First-principles data

| Formula | System | Method | Remark | +1/0 CTL relative to the Si₀.₅Ge₀.₅ VBM [eV] |
|---|---|---|---|---|
| Ge dangling bond (backed by two Si and one Ge) with Sb in place of the Ge near the interface of SiO2 on relaxed Si0.5Ge0.5(001) | 0.9 Å into the Si0.5Ge0.5 from interface 1 | r²SCAN | one site in one model; one charge is only metastable; the same calculation in HSE06 missed its lab check | -1.61 |